First-principles data

Crystal; Space group; Theory; Bulk modulus B [GPa]
MgCdScGa3O8; R3m; MACE-MPA-0 (machine-learned potential); 151